Simulation summary

[r²SCAN] MnAl12 in Im-3, (100) surface: work function = 4.02 eV
[r²SCAN] KNaMoO4 in C2/m: net magnetic moment = 0.00 μB per atom
[r²SCAN] Ac1 Co2 P2 in I4/mmm (remark: the magnetic order is undecided): net magnetic moment = 0.00 μB per atom
[r²SCAN] H8 Hf5 Sn3 in P4/mmm: volume = 12.9 Å³ per atom
[VASP (PBEsol)] zinc-doped GaAs with a dopant concentration of 10^17.6 cm⁻³, grown at 500 °C and anion share 1: log10 of the holes per cm³ = 17.55, acceptor level = 0.0212 eV, log10 of the compensating charge per cm³ = 14.28, supersaturation = -0.776 eV
[our DFT code (r2SCAN, Freysoldt)] neighboring La–vacancy pair in HfO2 (4-fold vacancy site, Δμ(O) = −3 eV): depth of the first electron = 1.83 eV, correlation energy U = 0.667 eV
[r²SCAN] Al2 H1 Ni2 Pt4 in Pm: formation energy = -0.54 eV per atom
[r²SCAN] KSrBi2O6 in Pmc21: volume = 15.1 Å³ per atom
[BEEF-vdW] Pd1 Rh1 Te2 in P-3m1: net magnetic moment = 0.00 μB per atom
[r²SCAN] Hf9 N12 Sc2 in R-3m: formation energy = -1.88 eV per atom
[PBEsol] AlN/GaN gated with NbC (strain = −2.3%, barrier thickness = 11 ML, In in channel layer no. 3) (remark: planes in order from the GaN): sheet density = 18.9 10¹²/cm², mean barrier height = 2.12 eV, least buckling of a nitride plane = 0.60 Å, depth of the electron gas = 5.76 Å, subband splitting = 1.17 eV
[PBEsol] Ag1 Lu2 Pd1 in Fm-3m: density = 11.46 g/cm³, states at Fermi level = 0.62 per eV per atom